First-principles data

Formula, Case, Method, Remark, Maximum Ti-I bond length within the adsorbate [Å]
TiI4 adsorbate on the Al termination of Al3Ti(110) with an existing CH3 adlayer (7.1 CH3 nm⁻²), 1.4 nm² surface supercell, rev-vdW-DF2, the layer has a lower arrangement that the search missed; the search may have missed a lower arrangement of the layer; the layer is metastable, 2.56